Computed values

harmonic transition-state theory on r2SCAN+rVV10//rev-vdW-DF2 run on CH3C(O)CCHC(CCH)CH(C)CH2* → CH2CH(C)C(CCH)CHC* + CH3CO* on Ru(10-15) (remark: the same calculation in rev-vdW-DF2 missed its lab check on barriers) finished: log10 of the forward rate constant in s⁻¹ (200 °C) = 6.3, log10 of the forward rate constant in s⁻¹ (300 °C) = 7.5, log10 of the forward rate constant in s⁻¹ (400 °C) = 8.3, log10 of the backward rate constant in s⁻¹ (300 °C, per site at unit coverages) = 7.0
harmonic transition-state theory on r2SCAN+rVV10//rev-vdW-DF2 run on reaction of Mo(acac)3* with O* on Mo(110) to give Mo(CH3C(O)CC(CH3)O)(acac)2* and OH*, acac: acetylacetonate (remark: the same calculation in rev-vdW-DF2 missed its lab check on barriers; the barrier may be too low, as DFT didn't follow the whole path) finished: log10 of the forward rate constant in s⁻¹ (200 °C, per site at unit coverages) = -5.5, log10 of the forward rate constant in s⁻¹ (300 °C, per site at unit coverages) = -2.3, log10 of the forward rate constant in s⁻¹ (400 °C, per site at unit coverages) = -0.1, log10 of the backward rate constant in s⁻¹ (300 °C, per site at unit coverages) = 5.8
harmonic transition-state theory on optB88-vdW//rev-vdW-DF2 run on the reaction Rh(C2H5)Cl2* → Rh(C2H4)Cl2* + H* on Rh(111) (remark: the same calculation in rev-vdW-DF2 missed its lab check on barriers) finished: log10 of the forward rate constant in s⁻¹ (200 °C) = 7.6, log10 of the forward rate constant in s⁻¹ (300 °C) = 8.5, log10 of the forward rate constant in s⁻¹ (400 °C) = 9.2, log10 of the backward rate constant in s⁻¹ (300 °C, per site at unit coverages) = 5.0